Formula, Symmetry, Functional, Average volume per atom [Å³ per atom]
Ni8ZnGe2, C2/m, r2SCAN, 11.2
La2AuZn3Al4, "P-4m2, no. 115", r2SCAN, 20.1
Ba3AgZn2, "P4/mmm, no. 123", r2SCAN, 34.1
Mg3Ru2RhSn3, "P-62m, no. 189", r2SCAN, 17.5
Cs2AgCuBr4Cl2, "I4/mmm, no. 139", r2SCAN+U+rVV10, 29.2
DyMn2O5, "Pbam, no. 55", r2SCAN+U, 10.9
Ba5RhP, "P2_1/m, no. 11", r2SCAN+rVV10, 44.7
Sn2AsSe4, "Cc, no. 9", r2SCAN+rVV10, 27.2